Calculations on a pair of neutral B and Y atoms in vacuum (b = 0 trajectory on the lowest electronic state found, as a function of relative translational energy) with scalar-relativistic LDA (remark: not checked against measurements) yield a r_min at 1000 eV of 0.3734 Å and a r_min at 3000 eV of 0.227 Å.
Calculations on the reaction Al(N(CH3)2)2(Cp)* → Al(N(CH3)2)(Cp)* + N(CH3)2* on Al-terminated RuAl(100) with r2SCAN+rVV10//rev-vdW-DF2 (remark: the same calculation in rev-vdW-DF2 missed its lab check) yield a transition-state energy relative to the adsorbed reactant of 0.96 eV and an apparent activation barrier, referenced to the gas-phase reactant of -2.19 eV.
Calculations on a Hf atom (in C4H11HfN2; bonded to 2 N and C, and to 2 O of the surface) of the adsorbed product of the step O-Hf(NMe2)3* → O-Hf(NMe2)(NMeCH2)* + HNMe2 (earlier: Hf(NMe2)4 binds at O-H and loses NMe2 as HNMe2) on hydroxylated (-111) face of monoclinic-phase HfO₂ bearing 2.3 terminal and 2.3 bridging OH groups per square nanometer (surface concentration Γ = 0.76 nm⁻²) with HSE06 ΔSCF on r2SCAN+rVV10 geometries (remark: its lab check passed, but had no case like this; its calibration, in a metal, may not carry over; the product may have lower forms; less sure for a transition metal in a compound) yield a BE(Hf 4f7/2) relative to E_vac of the surface prior to adsorption (single-line experimental calibration) of 20.41 eV.
With one-shot HSE06 on r2SCAN+rVV10 orbitals and geometries, we obtain for a freestanding (001)-oriented Hf₀.₅Zr₀.₅O₂ thin film 6 cation layers thick, cut from the ferroelectric orthorhombic Pca2_1 phase (polar along c, alternating Hf/Zr cation planes, 26 Å² surface cell with 1 O per face exchanged for 2 F each, faces named after the polarization direction as cut) (remark: not checked against measurements; the film left that phase as it relaxed, and what it became depends on the search) an area-normalized excess energy ΔE/2A (average of both faces, relative to the crystal and free HF and H₂O at 0 K) of -0.086 J/m2 and an E_form referenced to monoclinic P21/c bulk and free molecular HF and H₂O at 0 K of 43.0 meV per cation.
Calculations on HNO3 adsorbed on bare Cu(111) (coverage 1.14 per nm², intact) with r2SCAN+rVV10 (remark: at best metastable, as a reacted form is lower in r2SCAN+rVV10) yield a surface deformation energy of 0.23 eV, a distortion energy of the adsorbate, E_dist,ads of 4.64 eV, an adsorbate-surface interaction energy relative to the deformed fragments of -5.57 eV, a non-local van der Waals contribution to the adsorption energy of -0.32 eV, a change in zero-point vibrational energy on adsorption of -0.06 eV and a harmonic wavenumber of the highest-frequency adsorbate mode of 3608 1/cm.
With r²SCAN, we obtain for an O atom (bonded to 2 In, 1 Ga and 1 Zn; 3.30 Å from the defect) at an O vacancy holding one H (charge -1; as H on metal; the missing O was bonded to 1 Ga and 3 Zn; nearest metals Zn at 1.8 Å, Zn at 1.9 Å, Zn at 2.0 Å, Ga at 3.0 Å and In at 3.3 Å) in non-crystalline InGaZnO₄ (remark: not checked against measurements; a learned potential made the glass; it may ionize in a larger cell; metals trap two of the electrons, and in HSE06 such forms are almost never as stable as charge +1; without the cell's charged background, about 0.2 eV higher per unit of positive charge; with the core hole its sign may differ) an O 1s BE shift (initial state only) vs. mean O BE of the defect-free film of 0.13 eV and an initial-state contribution to the O 1s binding energy shift, referenced to the same atom with no defect present of -0.38 eV.
With ωB97M-V//ωB97X-D3(BJ), we obtain for the product complex of the gas-phase ligand exchange Hf(N(CH3)2)4 + AlH3 → HfH(N(CH3)2)3 + AlH2(N(CH3)2) (singlet spin state) (remark: not checked against measurements) an enthalpy at 298 K with respect to the infinitely separated reactants of -179.0 kJ mol⁻¹.
With HISS, we obtain for a near-interface N dangling bond back-bonded to two Si and one Ga for Si₃N₄ on polar Al₀.₂₅Ga₀.₇₅N faces (1.1 Å into the amorphous Si3N4 from interface 1, the metal face, (0001), of Al0.25Ga0.75N against Si3N4) (remark: one site in one model; shallow levels aren't counted) a stable charge state at the VBM of Al₀.₂₅Ga₀.₇₅N of 1 e and a favored charge state under n-type-limit conditions, EF = EC of Al₀.₂₅Ga₀.₇₅N of -1 e.